{"formula": "Cr2GeTe6", "sg": "P-31m", "xc": "r2SCAN+rVV10", "Cr-projected spin moment magnitude from a calculation with spin-orbit coupling [μB]": 3.08, "Te-projected spin moment magnitude from a calculation with spin-orbit coupling [μB]": 0.16}